Formula & System & Functional & Remark & Result \\
\hline
CH$_3$ on the mixed cobalt/silicon-terminated CoSi (100) surface & - & RPBE//rev-vdW-DF2 & the same calculation in rev-vdW-DF2 missed its lab check & E$_{ads}$ (negative if bound) -1.78 eV; reaction energy of formation from gaseous CH$_4$ and gaseous H$_2$ 0.59 eV \\
Hf(NMe2)4 adsorbed on bare InP(110) & coverage 0.68 per nm², intact & ωB97M-V//r²SCAN+rVV10 & the same calculation in r2SCAN+rVV10 missed its lab check & adsorption energy E$_{ads}$ (negative = exothermic) -2.28 eV \\
HCHO adsorption complex on OH-covered amorphous HfO$_2$, with 6.7 OH groups/nm² & coverage 0.84 per nm², intact & RPBE-D3//r²SCAN+rVV10 & not checked against measurements; one small patch, and a learned potential made the glass; at best metastable, as a reacted form is lower in r2SCAN+rVV10; a bond of the surface opens & adsorption energy E$_{ads}$ (negative = exothermic) -0.59 eV \\
CF$_4$ adsorption complex on OH-covered amorphous SiO$_2$, with 4.1 OH groups/nm² & coverage 0.69 per nm², intact & RPBE-D3//r²SCAN+rVV10 & the same calculation in r2SCAN+rVV10 missed its lab check; one small patch, and a learned potential made the glass; the surface is metastable, as it has a lower form & adsorption energy E$_{ads}$ (negative = exothermic) -0.21 eV \\
CH$_2$CNH surface species on a RuAl(100) slab with aluminum termination & - & RPBE//rev-vdW-DF2 & the same calculation in rev-vdW-DF2 missed its lab check & E$_{ads}$ (negative if bound) -1.77 eV; formation energy E$_f$ with respect to gaseous CH$_4$, NH$_3$ and H$_2$ 2.66 eV \\
TiI4/hydroxylated α-Al2O3(0001), bridging OH density 15.3 nm⁻² & coverage 0.73 per nm², intact & RPBE-D3//r²SCAN+rVV10 & not checked against measurements & adsorption energy E$_{ads}$ (negative = exothermic) -1.48 eV \\
GaEt3 adsorbed on bare Rh(111) & coverage 1.01 per nm², intact & vdW-DF2 & the same calculation in r2SCAN+rVV10 missed its lab check; at best metastable, as a reacted form is lower in r2SCAN+rVV10 & adsorption energy E$_{ads}$ (negative = exothermic) -0.56 eV \\
N$_2$H$_4$ on clean MgO(100) & coverage 0.71 per nm², intact & rev-vdW-DF2//r²SCAN+rVV10 & - & adsorption energy E$_{ads}$ (negative = exothermic) -0.78 eV \\
NH$_3$ on the (110) surface of molybdenum precovered with 2.7 CH$_2$CHCH$_2$ species per nm² & 1.12 nm² cell & r²SCAN+rVV10//rev-vdW-DF2 & the same calculation in rev-vdW-DF2 missed its lab check on clean surfaces & E$_{ads}$ (negative if bound) -0.93 eV; adsorption energy difference from the bare surface (positive if weaker) 0.28 eV \\
ZrCp(NMe2)3 adsorbed on bare Co(0001) & coverage 0.68 per nm², intact & r²SCAN+rVV10 & this method missed its lab check & adsorption energy E$_{ads}$ (negative = exothermic) -2.52 eV \\
N2H4 adsorbed on bare Si0.5Ge0.5(100), with buckled dimers (p(2×2)) & coverage 0.82 per nm², intact & ωB97M-V//r²SCAN+rVV10 & the same calculation in r2SCAN+rVV10 missed its lab check; one random arrangement of the alloy & adsorption energy E$_{ads}$ (negative = exothermic) -1.87 eV \\
MeCHO adsorbed on β-Si3N4(0001) with 6.0 F and 6.0 NH per nm² & coverage 0.67 per nm², intact & ωB97M-V//r²SCAN+rVV10 & not checked against measurements & adsorption energy E$_{ads}$ (negative = exothermic) -0.52 eV \\
ZrCl4 adsorbed on AlN(0001), with NH2 on three in four of the top Al atoms and NH3 on the rest & coverage 1.00 per nm², intact & ωB97M-V//r²SCAN+rVV10 & not checked against measurements; the slab has an unscreened polarization field & adsorption energy E$_{ads}$ (negative = exothermic) -1.93 eV \\
TaCl$_5$ adsorbed on the bare a-InGaZnO$_4$ surface (a = amorphous) & coverage 0.86 per nm², intact & RPBE-D3//r²SCAN+rVV10 & not checked against measurements; partly dissociated, with a bond stretched by over 18%; one small patch, and a learned potential made the glass; a bond of the surface opens & adsorption energy E$_{ads}$ (negative = exothermic) -3.06 eV \\
EtOH adsorbed on TiN(111), with a full layer of NH in the places of the next N & coverage 1.08 per nm², intact & vdW-DF2 & not checked against measurements; an idealized termination & adsorption energy E$_{ads}$ (negative = exothermic) -0.36 eV \\
IrF$_5$ adsorbate on Ir(211) & - & RPBE//rev-vdW-DF2 & the same calculation in rev-vdW-DF2 missed its lab check & E$_{ads}$ (negative if bound) -2.90 eV; formation energy w.r.t. Ir(s) + HF(g) + H$_2$(g) 3.22 eV \\
ZrCl$_4$ on fluorinated wurtzite ZnO(10$\bar{1}$0), surface F density 11.9 × 10¹⁴ cm⁻² & coverage 0.75 per nm², intact & RPBE-D3//r²SCAN+rVV10 & not checked against measurements; the surface is metastable, as it has a lower form; at best metastable, as a reacted form is lower in r2SCAN+rVV10; a bond of the surface opens & adsorption energy E$_{ads}$ (negative = exothermic) -0.75 eV \\
SiMe3(OH) adsorbed on bare anatase TiO2(101) & coverage 0.86 per nm², intact & ωB97M-V//r²SCAN+rVV10 & not checked against measurements & adsorption energy E$_{ads}$ (negative = exothermic) -1.37 eV \\
EtSH adsorbed on bare monoclinic ZrO2(-111) & coverage 0.75 per nm², intact & ωB97M-V//r²SCAN+rVV10 & not checked against measurements & adsorption energy E$_{ads}$ (negative = exothermic) -1.08 eV \\
surface fragment Al(Me-amd)(C$_2$H$_5$)$_2$ on the Al/Rh-terminated (110) face of RhAl & Me-amd: N,N'-dimethylacetamidinate & rev-vdW-DF2 & this method missed its lab check & E$_{ads}$ (negative if bound) -1.79 eV; formation energy (reference phases: Al(s), CH$_4$(g), NH$_3$(g), H$_2$(g)) 4.35 eV \\
SiH2(NEt2)2 adsorbed on Si(100)-(2×1), with one OH and one H on each dimer, and every OH on the same side of the row & coverage 0.42 per nm², intact & HSE06-D3//r²SCAN+rVV10 & not checked against measurements & adsorption energy E$_{ads}$ (negative = exothermic) -0.82 eV \\
SiBr$_4$ surface species on a Mo$_3$Si(110) slab with silicon termination & - & rev-vdW-DF2 & this method missed its lab check & E$_{ads}$ (negative if bound) -0.65 eV; formation energy E$_f$ with respect to gaseous HBr, SiH$_4$ and H$_2$ -3.65 eV \\
ZrCl$_4$/θ-TaN(0001) with a full monolayer of NH on the next-layer N positions & coverage 1.12 per nm², intact & r²SCAN+rVV10 & not checked against measurements; an idealized termination & adsorption energy E$_{ads}$ (negative = exothermic) -1.55 eV \\
N$_2$O on OH-terminated 4H-SiC(0001), all top-layer Si dangling bonds capped by OH & coverage 1.02 per nm², intact & r²SCAN+rVV10 & not checked against measurements; an idealized termination & adsorption energy E$_{ads}$ (negative = exothermic) -0.23 eV \\
Al(C$_2$H$_5$)$_2$Cl on the mixed aluminum/nickel-terminated NiAl (110) surface & - & r²SCAN+rVV10//rev-vdW-DF2 & the same calculation in rev-vdW-DF2 missed its lab check & E$_{ads}$ (negative if bound) -1.47 eV; formation energy (reference phases: Al(s), CH$_4$(g), HCl(g), H$_2$(g)) 0.55 eV \\
SiF$_2$/Ge(100) adsorption system, bare p(2×2) substrate with buckled dimers & coverage 0.78 per nm², intact & rev-vdW-DF2//r²SCAN+rVV10 & the same calculation in r2SCAN+rVV10 missed its lab check & adsorption energy E$_{ads}$ (negative = exothermic) -1.56 eV \\
atomic F adsorbed on bare NiO(100) & coverage 0.73 per nm² & rev-vdW-DF2//r²SCAN+rVV10 & not checked against measurements; the gap nearly closes, so it's sensitive to the cell and method; no Hubbard U & adsorption energy E$_{ads}$ (negative = exothermic) -3.57 eV; binding energy relative to ½ F$_2$ (negative = more stable than ½ F$_2$) -2.39 eV \\
H$_2$ adsorbate on W(110) & - & optB88-vdW//rev-vdW-DF2 & the same calculation in rev-vdW-DF2 missed its lab check & E$_{ads}$ (negative if bound) -0.37 eV \\
MoCl5 adsorbed on Si-terminated tetragonal MoSi2(112) precovered with 16.9 Si per nm² & 1.24 nm² cell & RPBE//rev-vdW-DF2 & the same calculation in rev-vdW-DF2 missed its lab check on clean surfaces; the surface itself rearranges; the layer rearranges into a lower form than its reference; the layer has a lower arrangement that the search missed & E$_{ads}$ (negative if bound) -1.82 eV \\
SiHF3 adsorbed on Si-terminated Mo5Si3(110) & - & rev-vdW-DF2 & this method missed its lab check; some starts fell apart, so it may be short-lived & E$_{ads}$ (negative if bound) -0.23 eV; formation energy E$_f$ with respect to gaseous HF, SiH$_4$ and H$_2$ -4.14 eV \\
C$_2$H$_2$ adsorbed on the Si-terminated C54 TiSi$_2$(111) surface & - & RPBE//rev-vdW-DF2 & the same calculation in rev-vdW-DF2 missed its lab check & E$_{ads}$ (negative if bound) -1.85 eV; reaction energy of formation from gaseous CH$_4$ and gaseous H$_2$ 2.69 eV \\
AlMe2Cl adsorbed on fluorinated bixbyite In2O3(111), with 3.4 bridging F per nm² & coverage 0.56 per nm², intact & r²SCAN+rVV10 & not checked against measurements; counts from the monomer, though the vapour can be largely dimers; at best metastable, as a reacted form is lower in r2SCAN+rVV10 & adsorption energy E$_{ads}$ (negative = exothermic) -2.45 eV \\